formula  symmetry  system  theory  g(EF), electronic density of states per atom at the Fermi level [states/(eV atom)]  energy per atom relative to the perfect crystal [eV/atom]
AlTi3  No. 194  chemical (antisite) disorder, long-range order parameter 0.75, where 1 is ordered and 0 random  r2SCAN on PBEsol geometries  0.66  0.047